Calculated properties

Compound, Symmetry, Functional, Result
Ir4 Sb3 Sn1 Sr2, No. 115, r2SCAN, volume-specific absorption cross-section σ_abs/V of a small sphere in H₂O (400–700 nm) 24 μm²/μm³; volume-specific absorption cross-section σ_abs/V of a small sphere in H₂O (700–1350 nm) 6.2 μm²/μm³
Co1 Ta1 Zr1, No. 69, r2SCAN, E_form -0.14 eV/atom
N1 Sn1 Zr2, No. 194, r2SCAN, real part ε1 of the complex permittivity for 633 nm light 3.1; ε″(633 nm) 18
Ca1 S6 Sr2 U1, No. 14, r²SCAN+rVV10, theoretical direct band gap with SOC 1.05 eV
Cs2 I6 In1 Na1, No. 225, r²SCAN+rVV10, Cs 5p electron count per atom (filled states) 6.0; centroid of the occupied Cs 5p PDOS (E_VBM = 0) -7.46 eV; In 5s electron count per atom (filled states) 1.0; centroid of the occupied In 5s PDOS (E_VBM = 0) -5.81 eV; In 5p electron count per atom (filled states) 1.7; I 5p electron count per atom (filled states) 5.5
CsKMn2Br6, C2/c, r²SCAN+U+rVV10, E_form -1.52 eV/atom
In1 Pd5 Se2, No. 139, r²SCAN+rVV10, ε2 at 0.5 eV excluding the intraband (Drude) term 33; ε2 at 0.75 eV excluding the intraband (Drude) term 23; ε2 at 1 eV excluding the intraband (Drude) term 27; ε2 at 1.25 eV excluding the intraband (Drude) term 36; ε2 at 1.5 eV excluding the intraband (Drude) term 34; ε2 at 2 eV excluding the intraband (Drude) term 24
As1 Ba1 Cu1, No. 198, r²SCAN+rVV10, nearest-neighbour bond length d(Cu–As) 2.42 Å; nearest-neighbour bond length d(Ba–As) 3.26 Å
Cs1 Cu1 S4, No. 19, r²SCAN+rVV10, electron effective mass for density of states calculations 9.8 mₑ; Nc at 300 K 7.7e+20 per cm³; gap to the next-higher conduction band 0.00 eV; effective mass (holes) 6.1 mₑ; valence band DOS mass 11 mₑ; effective valence band density of states (300 K) 9.4e+20 per cm³
Ca2 Cu1 Ge6, No. 38, r2SCAN, worst-axis ρ0λ 122 ×10⁻¹⁶ Ω m²
Pa2 Se5 Tl2, No. 64, HSE06, theoretical Eg (direct) 1.23 eV
Hf3RuIr2, Cmmm, r2SCAN, D(EF) 0.58 per eV per atom